{"formula": "gaseous ZrF2(NMe2)⁻", "case": "singlet, anion of: (dimethylamido)difluorozirconium", "xc": "ωB97X-D3(BJ)", "Hirshfeld charge q(Zr) [e]": 0.05, "Hirshfeld charge on each F atom [e]": -0.35, "partial charge of the N(CH₃)₂ ligand by Hirshfeld partitioning [e]": -0.35}
{"formula": "the gas-phase silylation ZnCl2 + SiHCl3 → Zn(SiCl3)Cl + HCl", "xc": "CCSD(T)//ωB97X-D3(BJ)", "remark": "not checked against measurements", "reaction enthalpy ΔHr (298 K) [kJ/mol]": 94.1}
{"formula": "wurtzite Zn0.67Mg0.33O with Li on 8.33% of the cation sites and compensating vacancies on 4.17% of the O sites", "case": "stress-free, one quasi-random Zn28Mg16Li4O46 cell, single domain", "xc": "r²SCAN+rVV10", "remark": "this method missed its lab check", "piezoelectric charge constant d33 [pm/V]": 18.0, "piezoelectric charge constant d31 [pm/V]": -7.9, "piezoelectric charge constant d15 [pm/V]": -11.3, "d33,f (clamped film, along c) [pm/V]": 9.04}
{"formula": "gas-phase dissociation Ir(CNMe)⁺ → Ir⁺ + CNMe", "case": "CNMe: methyl isocyanide", "xc": "ωB97M-V//ωB97X-D3(BJ)", "remark": "not checked against measurements; a ground state's spin is unsure", "dissociation energy (T = 0 K) [eV]": 4.24}
{"formula": "wurtzite aluminum nitride", "sg": "P63mc, no. 186", "case": "H_i–B_Al, charge -1, Cs symmetry, local vibrational mode: the highest of 5, mainly a stretch of B-H", "xc": "r2SCAN meta-GGA", "KE(defect H)/KE(mode)": 0.95, "KE(defect B)/KE(mode)": 0.05, "inclination to the c axis of the motion of the hydrogen atom in the defect [°]": 71}
{"formula": "diamond cubic Si", "sg": "Fd-3m", "case": "C on Si's site next to Zn on Si's site, charge -2, C3v symmetry, atom: the defect's C, with 3 Si and 1 Zn as neighbours", "xc": "r2SCAN meta-GGA", "largest principal self-force constant with all other atoms frozen [eV/Å²]": 17.5, "middle eigenvalue of the on-site force-constant matrix with all other atoms held fixed [eV/Å²]": 17.2, "self-force constant along the softest principal axis with the rest of the lattice frozen [eV/Å²]": 9.49}
{"formula": "oxygen vacancy near the a-Al2O3/a-InGaZn4O7 interface", "case": "1.9 Å into the amorphous Al2O3 from interface 1, total charge +2, reaction: H in the O vacancy + H on a nearby anion → the vacancy + H2", "xc": "HISS", "remark": "one path at one site in one model; the reactants have a lower arrangement; not checked against measurements", "forward energy barrier [eV]": 0.64, "reaction energy (negative = exothermic) [eV]": 0.00}
{"formula": "cubic aluminum arsenide", "case": "O interstitial migration, path: the lowest for long-range travel, charge 0", "xc": "GGA-PBEsol", "remark": "a rival form or path lies close; not checked against measurements", "lowest eigenvalue of the saddle-point elastic dipole tensor relative to the orientation-averaged ground state (positive for lattice expansion) [eV]": -5.6, "second-largest eigenvalue of the migration dipole tensor P_sad − ⟨Pgs⟩, ground state averaged over its orientations, positive sign for dilation [eV]": -4.7, "largest principal value of the saddle-point elastic dipole tensor relative to the orientationally averaged ground-state dipole tensor (positive for lattice expansion) [eV]": -1.9}
{"formula": "InGaZnO4 (amorphous)", "case": "Ga atom (bonded to 4 O; 2.81 Å from the defect) at an O vacancy holding one H (charge -1; as H on metal; the missing O was bonded to 2 In and 1 Zn; nearest metals In at 2.0 Å, In at 2.1 Å, Zn at 2.4 Å, Ga at 2.8 Å and Ga at 2.9 Å)", "xc": "r2SCAN meta-GGA", "remark": "such values missed their lab check; a learned potential made the glass; metals trap two of the electrons, and in HSE06 such forms are almost never as stable as charge +1", "gallium-71 quadrupolar coupling C_Q [MHz]": -18.9, "asymmetry parameter η of the electric field gradient tensor": 0.60}
{"formula": "surface reaction cyclo[CH2CH2CH2CHCH](ads) → cyclo[CH2CH2CHCHCH](ads) + H(ads) on Mo(110)", "xc": "harmonic transition-state theory on r²SCAN+rVV10//rev-vdW-DF2", "remark": "the same calculation in rev-vdW-DF2 missed its lab check on barriers", "lg(k_fwd/s⁻¹) at 200 °C": 10.8, "lg(k_fwd/s⁻¹) at 300 °C": 11.2, "lg(k_fwd/s⁻¹) at 400 °C": 11.4, "log₁₀(k_−1/s⁻¹), reverse step, per site with θ = 1 for each reacting adsorbate, T = 300 °C": 6.9, "base-10 logarithm of the reactive sticking coefficient at 300 °C": 0.0}
{"formula": "reaction Cu(hfac)* → Cu* + hfac* on Cu(111)", "case": "hfac: hexafluoroacetylacetonate", "xc": "rev-vdW-DF2", "remark": "this method missed its lab check", "activation energy from the adsorbed reactant [eV]": 0.69}
{"formula": "RuAl(110) (clean surface)", "case": "N atom (in C6H18N3Si; bonded to 2 C and Si; N-C 1.44 to 1.45 Å, N-Si 1.74 Å) of reacted SiH(NMe2)3 (split into C6H18N3Si (on Ru) and H (on Ru)), adsorbed at a surface density of 1.00 × 10¹⁴ per cm²", "xc": "r²SCAN ΔSCF on r²SCAN+rVV10 geometries", "remark": "not checked against measurements; other products may be lower", "N 1s XPS chemical shift vs. gas-phase SiH[N(CH3)2]3 (N bonded to 2 C and Si) after adding the surface's pre-adsorption work function [eV]": -0.86, "initial-state part of the N 1s shift (relative to N bonded to 2 C and Si in gaseous SiH(NMe2)3, after adding the adsorbate-free surface's work function) [eV]": 0.99, "final-state (screening) part of the N 1s shift (relative to N bonded to 2 C and Si in gaseous SiH(NMe2)3, after adding the adsorbate-free surface's work function) [eV]": -1.85}
{"formula": "amorphous oxide of In and Ga in the atomic ratio 2:1", "case": "O atom (bonded to 3 In and 1 Ga; 2.82 Å from the defect) at an O vacancy holding two H (charge 0; as two H on metals; the missing O was bonded to 3 In and 1 Ga; nearest metals Ga at 1.9 Å, In at 2.2 Å, In at 2.3 Å, In at 2.5 Å and In at 3.4 Å)", "xc": "r2SCAN meta-GGA", "remark": "such values missed their lab check; a learned potential made the glass", "NQCC C_Q for ¹⁷O [MHz]": 2.31, "asymmetry parameter η of the electric field gradient tensor": 0.56}
{"formula": "polar orthorhombic Hf0.5Zr0.5O2 with Ge substituting for 6.25% of the cations", "case": "(001) thin film, 0% epitaxial strain, one Hf15Zr15Ge2O64 SQS supercell, lowest unconstrained path found for ferroelectric switching of 32 f.u.", "xc": "r²SCAN+rVV10", "remark": "not checked against measurements", "energy barrier to polarisation reversal, ΔEb [meV per formula unit]": 19.5}
{"formula": "reaction RhF* + H* → Rh* + HF* on Si-terminated MnP-type RhSi(011) (axes b < a < c)", "xc": "rev-vdW-DF2", "remark": "the saddle is only one stage's, and another may be higher; the barrier may be far too high, as the path may not begin at the reactant's lowest pose; the path may not begin at the reactant's pose; DFT didn't follow the whole path", "Rh–F distance in the transition state, breaking bond [Å]": 2.09, "transition-state F–H distance for the bond being formed [Å]": 1.43, "imaginary frequency of the transition state (magnitude, rigid slab) [cm^-1]": 537, "transition-state net Bader charge of the adsorbate [e]": -0.79, "zero-point energy correction to the forward activation energy [eV]": -0.09}
{"formula": "bond-breaking step RhCl2* → RhCl* + Cl* on silicon-precovered rhodium (111), 15.9 Si nm⁻²", "case": "cell cross-section 1.01 nm^2", "xc": "r²SCAN+rVV10//rev-vdW-DF2", "remark": "the same calculation in rev-vdW-DF2 missed its lab check on clean surfaces' barriers; the slab's lower magnetic state isn't used", "reverse barrier referenced to the products adsorbed separately [eV]": 0.41, "coverage-induced shift of the transition-state energy from its clean-surface value, both relative to the gas phase [eV]": -0.67}
{"formula": "[Ni(H2O)6]²⁺ complex in water", "case": "oct., spin mult. 3", "xc": "B3LYP-D4/C-PCM with no outer waters", "bond distance d(O–H) for the H with the most positive atomic charge [Å]": 0.972, "vibrational ZPE [kJ/mol]": 390.5, "harmonic Ni–ligand symmetric stretching frequency [cm^-1]": 361, "coordination number of nickel": 6}
{"formula": "the aqueous conversion of [Ru(C2H5O7P2)(OH)(H2O)3]⁻ (octahedral, doublet, ligand bound by 2 phosphoryl O, protonated at alcohol O and phosphoryl O) to [Ru(C2H4O7P2)(H2O)3]⁻ (octahedral, doublet, ligand bound by 1 alcohol O and 2 phosphoryl O, protonated at phosphoryl O)", "case": "balanced by liquid water; ligand, in any protonation state: 1-hydroxyethane-1,1-diphosphonate", "xc": "ωB97M-V/SMD//B3LYP-D4 with no outer waters", "remark": "not checked against measurements", "ΔG°(25 °C) [kJ/mol]": 7.4}
{"formula": "Al3Zr", "sg": "I4/mmm", "case": "antisite disorder, D023 structure, long-range order parameter 0.74, where 1 is ordered and 0 random, atoms at rest, averaged over directions", "xc": "PBEsol + Kubo-Greenwood", "remark": "not checked against measurements", "residual resistivity ρ0 [μΩ-cm]": 147}
{"formula": "HF-modified α-Al2O3(0001) (5.1 molecules/nm² adsorbed on the bare surface)", "case": "1.37 nm^2 surface supercell", "xc": "r²SCAN+rVV10", "remark": "a rebuilt layer, which a real surface needn't reach; from a provisional projection", "ICOHP(F-Al), mean for added F bonded to 1 Al [eV]": -7.72, "average F–Al ICOBI of added F atoms coordinated to 1 Al": 0.64}
{"formula": "aluminum (Al)", "sg": "Fm-3m, no. 225", "case": "[100] tensile test at a constant confining pressure of 8 GPa, other stresses relaxed, stress and strain measured from the hydrostatically compressed state", "xc": "r2SCAN meta-GGA", "volume strain εV in tension at ε = 1% [%]": 0.4, "volume strain εV in tension at ε = 2.5% [%]": 1.0, "volume strain εV in tension at ε = 5% [%]": 2.1, "volume strain εV in tension at ε = 7.5% [%]": 3.4, "volume strain εV in tension at ε = 10% [%]": 4.8, "volume strain εV in tension at ε = 12.5% [%]": 6.2}
{"formula": "rutile SnO2", "sg": "P42/mnm", "case": "B on Sn's site", "xc": "DD-RSH-CAM", "remark": "this method missed its lab check on levels", "ZPL (e⁻ capture at q = 0) [eV]": 1.47, "lattice reorganization energy λ (e⁻ capture, initial q = 0) [eV]": 1.28, "average vibrational quantum for electron capture by a centre of charge 0 [meV]": 63, "lower bound on the Huang–Rhys factor S for electron capture in charge state 0": 20.4, "classical barrier for nonradiative electron capture in the 0 charge state [eV]": 0.01}
{"formula": "bare Ru(0001)", "case": "reaction Hf(OtBu)4 → Hf(OtBu)3* + OtBu* (Hf(OtBu)4 = tetrakis(tert-butoxo)hafnium) at a full inhibitor layer of butanal (bound by butanal → C4H7O* + ½ H2; 3.8 per nm²), less one molecule per cell,, 1.57 nm² cell", "xc": "rev-vdW-DF2//r²SCAN+rVV10", "remark": "not checked against measurements; the inhibitors move aside, over an unknown barrier", "reaction energy to the adsorbed products, relative to the separated reactants [eV]": 0.01}
{"formula": "amorphous SiO2 with 4.1 OH per nm²", "case": "bis(cyclopentadienyl)dihydridomolybdenum adsorbed, 1.45 nm² cell", "xc": "ωB97M-V//r²SCAN+rVV10", "remark": "not checked against measurements; one patch of a glass that a learned potential made; the slab has a lower form", "energy change on adsorption of the intact molecule (negative if bound) [eV]": -1.31}